Calculated properties

Task: estimate the DD-r²SCAN result for an Al-on-N antisite in 2H-aluminium nitride (μ_tot(q = 0) = 2 μB, μ_tot(q = -1) = 1 μB) (remark: such barriers missed their lab check, and real ones can be far lower).
Answer: Eb (Marcus), electron capture, q = 0 0.64 eV

Task: estimate the HISS result for Ca on In's site in bixbyite In2O3 [Ia-3] (on the In site with 6 O neighbours at a mean 2.18 Å, net spin 1 μB at charge 0 and 0 μB at charge -1) (remark: the same atoms are lower as another defect; from an extrapolated curve; such barriers missed their lab check, and real ones can be far lower).
Answer: Eb (Marcus), electron capture, q = 0 0.24 eV

Task: estimate the DFT-HSE06 result for Ru on In's site in zinc-blende InP [F-43m] (net spin 0 μB at charge +1 and 1 μB at charge 0) (remark: such barriers missed their lab check, and real ones can be far lower).
Answer: Eb (Marcus), electron capture, q = +1 0.13 eV, height of the crossing point above the initial-state minimum in the configuration coordinate diagram, hole capture at q = 0 0.63 eV and activation barrier for capture of a hole at charge 0, Marcus model 0.51 eV

Task: estimate the DFT-HSE06 result for interstitial Ta in wurtzite GaN [P63mc] (net spin 1 μB at charge +4 and 0 μB at charge +3, in a metastable form at charge +4) (remark: the same atoms are lower as another defect; an unsure charge correction; such barriers missed their lab check, and real ones can be far lower).
Answer: Eb (Marcus), electron capture, q = +4 1.06 eV, height of the crossing point above the initial-state minimum in the configuration coordinate diagram, hole capture at q = +3 0.00 eV and activation barrier for capture of a hole at charge +3, Marcus model 0.00 eV

Q: What does DFT-r2SCAN give for Au on Si's site next to S on Si's site in diamond cubic Si [Fd-3m] (net spin 2 μB at charge +1 and 1 μB at charge 0) (remark: the spin is unsure; the carrier changes its orbital on the way; such barriers missed their lab check, and real ones can be far lower)?
A: The Eb (Marcus), electron capture, q = +1 is 0.20 eV and the activation barrier for capture of a hole at charge 0, Marcus model is 0.09 eV.

Task: estimate the HISS result for a Sn dopant on an Al site in rhombohedral lanthanum aluminium oxide (μ_tot(q = 0) = 1 μB, μ_tot(q = -1) = 0 μB) (remark: one charge is never the lowest (negative U); from an extrapolated curve; such barriers missed their lab check, and real ones can be far lower).
Answer: Eb (Marcus), electron capture, q = 0 0.11 eV and activation barrier for capture of a hole at charge -1, Marcus model 2.47 eV

Task: estimate the DFT-r2SCAN result for a C dopant on a Si site in beta-trisilicon tetranitride (μ_tot(q = -2) = 0 μB, μ_tot(q = -3) = 1 μB) (remark: one charge is never the lowest (negative U); other motions may carry the capture; one vibration describes it poorly; from an extrapolated curve; such barriers missed their lab check, and real ones can be far lower).
Answer: activation barrier for capture of a hole at charge -3, Marcus model 0.76 eV

Q: What does DD-r²SCAN give for a C dopant on an O site in hafnium zirconate (HfZrO4) [Pc, no. 7] (on the O sublattice with 2 Hf and 2 Zr neighbours, average bond length 2.19 Å, total magnetization 0 μB for q = +4 and 1 μB for q = +3, in a metastable structure at q = +4) (remark: it has rearranged away from the named sites; such barriers missed their lab check, and real ones can be far lower)?
A: The Eb (Marcus), electron capture, q = +4 is 0.70 eV.

Task: estimate the DD-r²SCAN result for an Os dopant on a Ti site in tetragonal strontium titanium trioxide (μ_tot(q = +3) = 1 μB, μ_tot(q = +2) = 2 μB) (remark: the carrier changes its orbital on the way; depends on the cell's size; may include a distortion of the host itself; such barriers missed their lab check, and real ones can be far lower).
Answer: Eb (Marcus), electron capture, q = +3 0.93 eV and activation barrier for capture of a hole at charge +2, Marcus model 0.03 eV

Q: What does DFT-r2SCAN give for a Pt dopant on a Mg site in periclase (magnesium monoxide) (μ_tot(q = 0) = 2 μB, μ_tot(q = -1) = 1 μB) (remark: such barriers missed their lab check, and real ones can be far lower)?
A: The Eb (Marcus), electron capture, q = 0 is 0.00 eV, the height of the crossing point above the initial-state minimum in the configuration coordinate diagram, hole capture at q = -1 is 1.53 eV and the activation barrier for capture of a hole at charge -1, Marcus model is 1.25 eV.

Task: estimate the DD-r²SCAN result for the Mg-B pair (Mg_Si–B_Si) in 4H-carborundum (on two quasi-cubic Si lattice sites, total spin moment 2 μB in the -1 charge state and 1 μB in the -2 charge state) (remark: the spin is unsure; such barriers missed their lab check, and real ones can be far lower).
Answer: activation barrier for capture of a hole at charge -2, Marcus model 0.48 eV

Q: What does DFT-r2SCAN give for Sc on Hf's site next to a vacancy of O in monoclinic HfO2 [P21/c] (on the O site with 4 Hf neighbours at a mean 2.20 Å, net spin 0 μB at charge -1 and 1 μB at charge -2) (remark: the pair isn't bound at some charges; one charge would lose its carrier to a band; from an extrapolated curve; such barriers missed their lab check, and real ones can be far lower)?
A: The Eb (Marcus), electron capture, q = -1 is 0.22 eV.